r2SCAN meta-GGA predicts that VNb₉O₂₅ [I4̄, no. 82] has a ΔH_f of -2.86 eV/atom.